Compound	Symmetry	Case	Theory	Result
cubic RbK₂P	Pm3̄m, cubic	-	TASK	density of states within about 0.4 eV of the Fermi level 0.383 states/eV per atom
rhombohedral ordered Mg₀.₅Zn₀.₅ZrPt₂	R3m, rhombohedral	R3m ordering, 25% unlike pairs	HSE06	density of states within about 0.4 eV of the Fermi level 0.392 states/eV per atom
Cr7S8	C2/m	on the lattice of Cr7Se8	PBEsol	density of states within about 0.4 eV of the Fermi level 0.596 states/eV per atom; spin polarisation near the Fermi level 44.82 %; largest spin moment on one atom 3.378 μB
orthorhombic ZrCoSi	Pnma, orthorhombic	+3% (100) biaxial strain, out-of-plane dimension fixed	r2SCAN+SOC	density of states within about 0.4 eV of the Fermi level 0.697 states/eV per atom